{"compound": "4H-silicon carbide", "system": "substitutional Nb impurity at the C site, 4H, C k site, +1 charge state, off-center Nb", "method": "HSE06 (partly with r2SCAN force constants) + T-matrix", "remark": "not checked against measurements; the defect's scattering is probably a little low; a charged defect's resonance can depend on the cell's size; from a small supercell, whose images affect the defect strongly", "first (lowest) phonon-scattering resonance frequency, from phase shifts, whether sharp or broad [THz]": 4.2}